Task: estimate the r²SCAN result for an O atom (bonded to 3 In; 3.05 Å from the defect) at interstitial H (charge +1; as a hydroxyl; nearest metals In at 2.8 Å, In at 2.9 Å, In at 2.9 Å, In at 3.0 Å and In at 3.0 Å) in amorphous multicomponent oxide with In, Ga and Zn cations in a mole ratio of 10:1:1 (remark: not checked against measurements; a learned potential made the glass; includes a lasting rearrangement of the glass; without the cell's charged background, about 0.2 eV higher per unit of positive charge; with the core hole its sign may differ).
Answer: initial-state O 1s core-level shift (CLS) from the mean O binding energy in the defect-free film -0.35 eV and initial-state O 1s core-level binding energy shift relative to the same atom in the defect-free structure -0.06 eV